Computed values

crystal & case & functional & remark & electric quadrupole coupling constant C_Q of the O-17 nucleus [MHz] \\
\hline
InGaZnO$_{4}$ in the amorphous state & O atom (bonded to 2 Ga and 1 Zn; 2.82 Å from the defect) at interstitial H (charge -1; as a hydroxyl; nearest metals In at 2.4 Å, Zn at 2.5 Å, Ga at 2.6 Å, Zn at 2.9 Å and In at 3.0 Å) & HSE06 on r2SCAN geometries & such values missed their lab check; a learned potential made the glass; the structure isn't a minimum in HSE06; it may ionize in a larger cell; metals trap two of the electrons, and in HSE06 such forms are almost never as stable as charge +1 & 6.08 \\